| formula | symmetry | functional | result |
|---|---|---|---|
| Si$_4$Ge$_3$Sn | No. 35 | HSEsol | computed band gap 0.55 eV |
| In$_3$GaTeS$_3$ | No. 6 | HSE | computed smallest direct gap 2.008 eV |